DFT results

compound & space group & case & method & result \\
\hline
KMoO2 & P-1, no. 2 & - & r2SCAN & D_calc 5.32 g/cm^3; energy relative to the most stable decomposition products 247 meV atom⁻¹; cohesive energy 4.79 eV per atom \\
W2Be2C3 & P63/mmc & (0001) surface & r2SCAN & WF 3.60 eV \\
Ir2SiO7 & I41/a & - & r2SCAN+rVV10 & formation energy per atom -1.33 eV per atom \\
GeSb2Se7 & P-1, no. 2 & - & r2SCAN+rVV10 & formation energy per atom -0.15 eV per atom \\
MoO6Sc2 & P-31m, no. 162 & - & r2SCAN & D_calc 3.90 g/cm^3; energy relative to the most stable decomposition products 235 meV atom⁻¹; cohesive energy 6.29 eV per atom \\
BeN4Sc2Si(101) surface & P21, no. 4 & - & r2SCAN & γ_surf 1.63 J/m² \\
CuCr3TeS4 & Pna21 & - & r2SCAN & mean atomic volume 18.3 Å3/atom \\
BeNi3O4(11-20) surface & R3m, no. 160 & - & r2SCAN & γ_surf 1.54 J/m² \\
DyHfYb & P312, no. 149 & - & r2SCAN & mean atomic volume 29.8 Å3/atom \\
NTa4 & R-3m, no. 166 & - & r2SCAN & net spin moment 0.00 μ_B/atom \\
Ga2Se2Te & I41md, no. 109 & - & r2SCAN+rVV10 & formation energy per atom -0.59 eV per atom \\
Be2MgS3 & Cc, no. 9 & - & r2SCAN & D_calc 2.27 g/cm^3; energy relative to the most stable decomposition products 66 meV atom⁻¹; cohesive energy 4.34 eV per atom \\
As2MgSe6Zr & P21/c, no. 14 & - & r2SCAN+rVV10 & formation energy per atom -0.77 eV per atom \\
NOPZr2 & Pbca, no. 61 & - & r2SCAN+rVV10 & formation energy per atom -2.28 eV per atom \\
Ba2Ca2OSb2 & I4/mmm, no. 139 & - & SCAN & net spin moment 0.00 μ_B/atom \\
Bi2CsNa2Y & Pmmn, no. 59 & - & r2SCAN & formation energy per atom -0.70 eV per atom \\